{"formula": "NiCu5", "sg": "C2/m, #12", "case": "(010) face, 7.2 Å thick", "xc": "DFT-PBE", "work function [eV]": 4.6}
{"formula": "FeB-type TiSi", "sg": "Pnma", "case": "(100) surface, 16.3 Å film", "xc": "PW91", "work function [eV]": 2.7}
{"formula": "hcp Pb", "sg": "P63/mmc", "case": "(0001) surface, 14.9 Å film", "xc": "DFT-PBEsol", "work function [eV]": 3.8, "experiment": "Pb (Fm-3m): work function 4.05 eV (photoelectric)"}
{"formula": "YCI", "case": "freestanding sheet", "xc": "DFT-PBEsol", "work function [eV]": 4.5}
{"formula": "SnGeO4", "sg": "P-42_1m, #113", "case": "(001) face, 18.3 Å thick", "xc": "AM05", "work function [eV]": 5.6}
{"formula": "rutile NiF2", "case": "(001) face, 6.1 Å thick", "xc": "DFT-PBEsol", "remark": "doubtful", "work function [eV]": 5.2}
{"formula": "CoCuAl", "sg": "F-43m, #216", "case": "(110) face, 5.8 Å thick", "xc": "DFT-PBEsol", "work function [eV]": 4.8}
{"formula": "CSi3", "sg": "R3m, #160", "case": "(11-20) face, 10.2 Å thick", "xc": "DFT-PBEsol", "work function [eV]": 4.7}
{"formula": "epsilon-Ag3Sn", "sg": "Pmmn, #59", "case": "(100) face, 7.3 Å thick", "xc": "DFT-PBE", "work function [eV]": 4.4}
{"formula": "MgAl2", "sg": "P-3m1", "case": "(10-11) surface, 7.6 Å film", "xc": "DFT-PBEsol", "work function [eV]": 3.8}
{"formula": "SrMn2As2", "sg": "P-3m1, #164", "case": "(11-20) face, 5.9 Å thick", "xc": "DFT-PBE", "remark": "not the ground state", "work function [eV]": 3.2}
{"formula": "CrPtTe2", "sg": "P-3m1", "case": "(11-20) surface, 8.4 Å film", "xc": "DFT-PBEsol", "work function [eV]": 4.6}